PBEsol run on Al2NiPtTi2 (11-20) in #187, 6.5 Å film finished: work function = 4.76 eV
r2SCAN+D3(BJ) run on SnAg2BeS4 (100) in #82, 11.3 Å film finished: ionization energy = 5.62 eV
SOGGA run on strontium nickelate (10-10) in #186, 9.3 Å film finished: ionization energy = 3.97 eV
PBEsol run on GaCo2Nb2As in #122 (remark: doubtful) finished: mean electron effective mass = 0.28 m_e